Calculated properties

## CdMoO2(PO4) (P21/c, #14)
r2SCAN+U results
G: 47.4 GPa
modulus of elasticity: 125 GPa
ν: 0.32
density: 4.81 g/cm^3
bulk modulus under hydrostatic loading: 114 GPa
universal anisotropy index A^U: 0.25

## Sc3Zr2In4 (C2/m, #12)
DFT (r2SCAN) results
d ln M/d ln V: 1.55
bulk modulus under hydrostatic loading: 80.1 GPa